Simulation summary

According to PBEsol0+SOC, Cu$_4$Zr$_2$Se$_3$S$_3$ (space group Cm) has a theoretical bandgap of 1.78 eV. According to SevenNet-0 (machine-learned potential), HfGeSe4 (space group I41/a) (+1.2% uniaxial strain along [100]) has a frequency of the lowest Γ-point optical mode (negative values denote imaginary frequencies) of 57.30 cm^-1. According to MS2, IrAu$_3$ (space group Pm$\bar{3}$m) has a Fermi velocity averaged over the Fermi surface of 3.967 10⁵ m/s. According to hybrid DFT (HSE06), Y$_3$PdCu$_2$ (space group P4/mmm) has a frequency of the lowest Γ-point optical mode (negative values denote imaginary frequencies) of 66.86 cm^-1. According to DFT (r2SCAN), Ag$_4$Pt$_2$GaSi (space group P$\bar{6}$m2) (with the lattice vectors of Mg$_4$Pt$_2$GaSi) has a density of states within about 0.2 eV of the Fermi energy of 0.391 states/eV per atom. At the DFT (PBEsol) level, V3W2 (space group I4/mmm) (remark: without LO-TO splitting) shows a highest phonon wavenumber at q = 0 (without LO–TO splitting) of 301 cm^-1. At the hybrid DFT (HSE06) level, Ba$_3$SrAg$_4$Se$_6$ (space group Cm) (biaxially strained by -1.5% in the (100) plane) shows a theoretical bandgap of 1.97 eV. At the hybrid DFT (HSE06) level, Ba$_2$LaBiO$_6$ (space group C2/m) (under uniaxial strain of -4.5% in the [010] direction) (remark: without LO-TO splitting) shows a highest phonon wavenumber at q = 0 (without LO–TO splitting) of 686 cm^-1.